Simulation summary

| Formula | Symmetry | System | Functional | a-axis lattice constant [Å] | Density [g/cm3] | Mean nearest-neighbour (NN) spacing [Å] | Mean Ir-site bond distance (CN = 8) [Å] |
|---|---|---|---|---|---|---|---|
| FeIr2Ga | Fm-3m | at 6 GPa | DFT (r2SCAN) | 5.986 | 15.79 | 2.592 | 2.592 |